Q: What does transition-state theory on optB88-vdW//r²SCAN+rVV10 give for the reaction [C4H12NSi]* + Mo(cht)(CO)3 → [C4H12NSi]Mo(cht)(CO)2* + CO (Mo(cht)(CO)3 = tricarbonyl(cycloheptatriene)molybdenum) at a full inhibitor layer of bis(dimethylamino)dimethylsilane (bound by SiMe2(NMe2)2 + H* → SiC4H12N* + C2H7N; 2.1 per nm²) on OH-terminated amorphous SiO₂ (4.1 OH nm⁻²) (at a gas pressure of 10 Pa, in a 1.45 nm² simulation cell) (remark: not checked against measurements; from a constrained structure, not a true saddle; one patch of a glass that a learned potential made; the reference layer relaxed to a lower form; the slab has a lower form; with estimated vibrations)?
A: The log10 of the net rate per site in s⁻¹, ignoring competing reactions (150 °C) is -8.7, the log10 of the net rate per site in s⁻¹, ignoring competing reactions (250 °C) is -7.3 and the log10 of the net rate per site in s⁻¹, ignoring competing reactions (350 °C) is -6.4.